Simulation summary

Crystal	Space group	System	Theory	Result
ZrSnS3Te	P2_1	(4+4) SL	r2SCAN meta-GGA	average distance between Sn and its 4 nearest neighbours 2.501 Å; average distance between Zr and its 4 nearest neighbours 2.502 Å
Ge2SnSiO8	P1	(2+2) SL	GGA-PBEsol	average distance between Sn and its 4 nearest neighbours 1.946 Å